At the r²SCAN+rVV10 on r²SCAN geometries level, an interstitial Ni solute atom in hydrogenated amorphous silicon carbonitride SiCN:H (39% H) (for q = 0, averaged over cells with only the lowest-energy site of each counted) (remark: not checked against measurements; the glass is a bond-switching model) shows an insertion energy relative to bulk Ni of 1.46 eV and a solution energy relative to an isolated Ni atom of -3.38 eV. At the r²SCAN level, In_i in amorphous Si2N2O (q = +2, midgap Fermi level, mean over the most stable site in each supercell) (remark: not checked against measurements; a learned potential made the glass; the guest binds to a flaw of the glass in some cells) shows an insertion energy relative to bulk In of 3.15 eV and a solution energy relative to an isolated In atom of 0.75 eV. According to optB86b-vdW on r²SCAN geometries, Ru at the Zr position in ZrB2 (P6/mmm, No. 191) (remark: not checked against measurements; may not be converged with the cell's size) has an E_sol(Ru), μ_Ru = E_bulk(Ru), μ_Zr = E_bulk(Zr) of 4.47 eV. According to PBEsol on r²SCAN geometries, Pt on Al's site in CuAl2 (I4/mcm) (remark: not checked against measurements) has an E_sol(Pt), μ_Pt = E_bulk(Pt), μ_Al = E_bulk(Al) of -0.74 eV. At the optB86b-vdW on r²SCAN geometries level, Cu at the Ru position in TiRu (Pm-3m, No. 221) (remark: not checked against measurements) shows an E_sol(Cu), μ_Cu = E_bulk(Cu), μ_Ru = E_bulk(Ru) of 1.59 eV. According to r²SCAN on r²SCAN+rVV10 geometries, one H2O molecule in amorphous Si2N2O network (most stable site in a single supercell, center 3.14 Å from the nearest unperturbed host atom, shortest guest–host distance d(H–N) = 2.48 Å) (remark: not checked against measurements; a learned potential made the glass; for the intact gas, which may also react with the glass) has a solution energy (relative to the free gas, negative if bound) of -0.40 eV. According to r²SCAN+rVV10, one triplet O2 molecule in fluorosilicate glass (SiOF) with 7 atomic percent fluorine (model composition Si36F8O68) (lowest-energy site in one cell, centered 3 Å from the nearest atom of the pristine glass, shortest O–O contact 3.08 Å) (remark: not checked against measurements; the glass is a bond-switching model; the search can miss sites where the gas takes an electron or reacts) has a solution energy (relative to the free gas, negative if bound) of -0.29 eV and a vibrational zero-point contribution to the solution energy E_sol of 0.02 eV. According to PBEsol on rescaled r²SCAN geometries, an interstitial O atom in Al3Ti (I4/mmm, No. 139) (O at its most stable position, relative to O2 gas) (remark: not checked against measurements) has an E_sol (no ZPE) of -2.32 eV and an impurity solution energy after r2SCAN zero-point correction of -2.30 eV. At the DD-PBE0 on r²SCAN geometries level, one Ga interstitial in FSG (SiOF) with 7% F (q = +2, midgap Fermi level, mean over the most stable site in each supercell) (remark: not checked against measurements; the glass is a bond-switching model) shows a solution energy relative to an isolated Ga atom of 0.53 eV. At the r²SCAN on r²SCAN+rVV10 geometries level, one NO molecule in amorphous organosilicate dielectric (SiCOH) averaging 0.33 methyl groups per silicon atom (simulated as Si30C10O55H30) (most stable site in a single supercell, center 2.82 Å from the nearest unperturbed host atom, shortest guest–host distance d(O–H) = 2.70 Å) (remark: not checked against measurements; the glass is a bond-switching model; the search can miss sites where the gas takes an electron or reacts) shows a solution energy (relative to the free gas, negative if bound) of -0.11 eV. According to r²SCAN, Pt at the Ni position in NiSi (Pnma, No. 62) (chemical potentials bounded by the elemental phases or spontaneous vacancy formation, competing compounds not considered) (remark: not checked against measurements) has a heat of solution of bulk platinum at the Ni-rich limit of -0.30 eV and a heat of solution of bulk platinum at the Si-rich limit of -1.25 eV. According to r²SCAN+rVV10 on rescaled r²SCAN geometries, the V_Al–Ar complex in AlNi (Pm-3m, No. 221) (Ar neighbors: 8 Ni + 6 Al, incl. vacancy formation energy, μ(Ar) from Ar(g), μ(Al) from elemental Al) (remark: not checked against measurements) has an E_sol (no ZPE) of 8.45 eV and an impurity solution energy after r2SCAN zero-point correction of 8.48 eV. At the RPBE on r²SCAN geometries level, Mo at the Si position in TiSi2 (Fddd, No. 70) (chemical potentials bounded by the elemental phases or spontaneous vacancy formation, competing compounds not considered) (remark: not checked against measurements) shows a heat of solution of bulk molybdenum at the Ti-rich limit of 0.83 eV and a heat of solution of bulk molybdenum at the Si-rich limit of 1.60 eV. According to RPBE on rescaled r²SCAN geometries, an interstitial H atom in Rh (Fm-3m, No. 225) (lowest-energy site, H coordinated by 6 Rh, relative to gas-phase H2) has an E_sol (no ZPE) of 0.35 eV and an impurity solution energy after r2SCAN zero-point correction of 0.34 eV. According to PBE0-D3(BJ) on r²SCAN+rVV10 geometries, one Xe atom in a-C:H network whose H atomic fraction is 36% (represented by C96H54) (most stable site in a single supercell, center 2.62 Å from the nearest unperturbed host atom, shortest guest–host distance d(Xe–H) = 2.72 Å) (remark: not checked against measurements; the glass is a bond-switching model) has a solution energy (relative to the free gas, negative if bound) of -0.25 eV. According to RPBE on rescaled r²SCAN geometries, an interstitial O atom in TiN (Fm-3m, No. 225) (energetically preferred site, O with 4 Ti and 4 N neighbors, referenced to O2 gas) (remark: not checked against measurements) has an E_sol (no ZPE) of 2.35 eV and an impurity solution energy after r2SCAN zero-point correction of 2.43 eV. At the RPBE on rescaled r²SCAN geometries level, an interstitial C atom in ZrN (Fm-3m, No. 225) (most stable site, C takes a site of N and pushes that atom out, C next to 1 N, host N displaced off the lattice sites, C taken from diamond) (remark: not checked against measurements) shows an E_sol (no ZPE) of 3.90 eV. At the r²SCAN level, Ag at the N position in HfN (Fm-3m, No. 225) (chemical potentials bounded by the elemental phases or spontaneous vacancy formation, competing compounds not considered) (remark: not checked against measurements) shows a heat of solution of bulk silver at the Hf-rich limit of 5.68 eV and a heat of solution of bulk silver at the N-rich limit of 6.57 eV. At the r²SCAN+rVV10 on r²SCAN geometries level, Sb dissolved interstitially in low-k organosilicate glass (SiCOH) with two CH3 groups for every three Si (q = +2, midgap Fermi level, mean over the most stable site in each supercell) (remark: not checked against measurements; the glass is a bond-switching model) shows an insertion energy relative to bulk Sb of 5.39 eV and a solution energy relative to an isolated Sb atom of 2.60 eV. According to HSE06 on r²SCAN geometries, Ru_i in amorphous LaAlO3 (q = +4, midgap Fermi level, mean over the most stable site in each supercell) (remark: not checked against measurements; a learned potential made the glass) has a solution energy relative to an isolated Ru atom of -1.70 eV. At the r²SCAN level, Ag at the Mo position in MoSi2 (I4/mmm, No. 139) (chemical potentials bounded by the elemental phases or spontaneous vacancy formation, competing compounds not considered) (remark: not checked against measurements; may not be converged with the cell's size) shows a heat of solution of bulk silver at the Mo-rich limit of 4.50 eV and a heat of solution of bulk silver at the Si-rich limit of 3.09 eV. At the RPBE on rescaled r²SCAN geometries level, the V_Si–C complex in RuSi (Pm-3m, No. 221) (C adjacent to 1 Si and 4 Ru, including the cost of creating the vacancy, diamond as C source, elemental reservoir for the removed Si) (remark: not checked against measurements) shows an E_sol (no ZPE) of 2.84 eV. At the PBEsol on r²SCAN geometries level, an extra Sr atom in fluorosilicate glass (SiOF) with 7% F (charge +1, Fermi level at mid-gap, mean over cells' lowest sites) (remark: not checked against measurements; the glass is a bond-switching model) shows an insertion energy relative to bulk Sr of -0.86 eV and a solution energy relative to an isolated Sr atom of -2.67 eV. At the r²SCAN+rVV10 level, one Cl2 molecule in hydrogenated amorphous silicon carbonitride (SiCN:H) with 21% H (modelled as Si46N32C26H28) (at one cell's lowest site, centred 2.22 Å from the nearest atom of the undisturbed glass, closest contact Cl to H 2.02 Å) (remark: not checked against measurements; the glass is a bond-switching model; for the intact gas, which may also react with the glass; the gas is partly an ion, which semilocal DFT favours) shows a solution energy (relative to the free gas, negative if bound) of -0.31 eV and a vibrational zero-point contribution to the solution energy E_sol of 0.03 eV. According to rev-vdW-DF2 on r²SCAN+rVV10 geometries, one H2O molecule in hydrogenated amorphous silicon (a-Si:H) containing 10% hydrogen (H12Si108 supercell) (lowest-energy site in one cell, centered 2.54 Å from the nearest atom of the pristine glass, shortest H–H contact 1.83 Å) (remark: not checked against measurements; a learned potential made the glass; for the intact gas, which may also react with the glass) has a solution energy (relative to the free gas, negative if bound) of -0.59 eV. According to RPBE on rescaled r²SCAN geometries, the V_N–H complex in V2N (P-31m, No. 162) (most favorable of the nonequivalent N sites, H in 6-fold V coordination, counting the cost of creating the vacancy, chemical potentials of H from gaseous H2 and of N from its elemental phase) (remark: not checked against measurements) has an E_sol (no ZPE) of 2.37 eV and an impurity solution energy after r2SCAN zero-point correction of 2.42 eV. At the HSE06 on r²SCAN geometries level, an extra In atom in amorphous SiOₓ with x = 1.5 (charge +1, Fermi level at mid-gap, mean over cells' lowest sites) (remark: not checked against measurements; the glass is a bond-switching model) shows a solution energy relative to an isolated In atom of -1.06 eV. According to r²SCAN+rVV10, one CO molecule in porous organosilicate glass (SiCOH) with a CH3:Si ratio of 2:3 (Si27C18O45H54 model) (most stable site in a single supercell, center 3.28 Å from the nearest unperturbed host atom, shortest guest–host distance d(C–H) = 3.03 Å) (remark: not checked against measurements; the glass is a bond-switching model) has a solution energy (relative to the free gas, negative if bound) of -0.23 eV and a vibrational zero-point contribution to the solution energy E_sol of 0.02 eV. At the PBEsol on r²SCAN geometries level, an interstitial Cu atom in VN (P-6m2, No. 187) (remark: not checked against measurements) shows an E_sol(Cu) vs. bulk Cu of 8.69 eV. According to optB86b-vdW on r²SCAN geometries, substitutional Mo in Zr (P6_3/mmc, No. 194) (remark: not checked against measurements) has an E_sol(Mo) vs. bulk Mo of 1.09 eV. At the PBEsol on rescaled r²SCAN geometries level, interstitial P in RuAl (Pm-3m) (most stable site, P next to 2 Al and 4 Ru, P taken from PH3 with release of H2) (remark: not checked against measurements) shows an E_sol (no ZPE) of 2.70 eV and an impurity solution energy after r2SCAN zero-point correction of 2.55 eV. At the HSE06 on r²SCAN geometries level, In_i in amorphous Al2O3 (for q = 0, averaged over cells with only the lowest-energy site of each counted) (remark: not checked against measurements; a learned potential made the glass) shows a solution energy relative to an isolated In atom of 0.79 eV.